compound, system, theory, remark, result
amorphous InGaZnO4 of low density (5.24 g/cm³), "O atom (neighbours Ga at 1.81 Å (which has 3 O), Zn at 1.94 Å (4 O), Zn at 1.95 Å (4 O); 2.88 Å from the defect) at an O vacancy (charge +1; the missing O was bonded to 2 Ga and 1 Zn; nearest metals Ga at 1.7 Å, Ga at 1.8 Å, Zn at 3.3 Å, Ga at 3.9 Å and In at 3.9 Å)", r2SCAN meta-GGA, a learned potential made the glass; this form is never the stable one in HSE06, net s spin on the atom (in its PAW sphere) 0.005 electrons; net p spin on the atom (in its PAW sphere) 0.050 electrons
Ir(CH2CHCH2)2(a) → Ir(CH2CHCH2)(CH2CHCH)(a) + H(a) on the Ir(111) facet, -, optB88-vdW//rev-vdW-DF2, "the same calculation in rev-vdW-DF2 missed its lab check; the barrier may be far too high, as the path may not begin at the reactant's lowest pose", activation barrier from the adsorbed reactant 0.75 eV